According to r2SCAN+rVV10, the (10-13) surface of Bi4GeTe7 (space group No. 164) has a surface energy per unit area of 0.44 J m-2.
At the DFT-r2SCAN level, the (211) surface of RhIr7 (space group No. 225) shows a surface energy per unit area of 2.97 J m-2.
According to DFT-r2SCAN, the (1-11) surface of ordered NiGe0.125Si0.875 (space group No. 2) (no spin) has a surface energy per unit area of 1.72 J m-2.
At the DFT-r2SCAN level, the (11-2) surface of Sr2La2MgTi3O12 (space group P1) shows a surface energy per unit area of 1.26 J m-2.
At the r2SCAN+rVV10 level, the (201) surface of LaCuSb2 (space group No. 129) shows a surface energy per unit area of 1.03 J m-2.
According to DFT-r2SCAN, the (130) surface of Cr2Si2O7 (space group No. 12) has a surface energy per unit area of 1.33 J m-2.
At the DFT-r2SCAN level, the (20-1) surface of CuAlSeS (space group No. 9) shows a surface energy per unit area of 0.55 J m-2.
At the DFT-r2SCAN level, the (103) surface of TiNbIr2 (space group No. 123) shows a surface energy per unit area of 2.53 J m-2.